Computed values

r²SCAN + spin-orbit coupling gives LaBiOSe2 [P4/nmm] (remark: The undoped crystal's own electrons and holes change the coefficient by 10 μV/K or more up to 10¹⁹ per cm³ at 600 K and up to 10²⁰ at 900 K, and the second set's often at heavier doping and lower temperature too. Those values, of which some even have their sign reversed, hang on the gap, and on giving electrons and holes the same relaxation time. r2SCAN usually makes a gap too narrow. HSE06 gives these bands a gap of 0.44 eV) a undoped Seebeck coefficient with scattering by density of states (300 K) of -388 μV/K, a undoped Seebeck coefficient with scattering by density of states (600 K) of -247 μV/K and a undoped Seebeck coefficient with scattering by density of states (900 K) of -203 μV/K.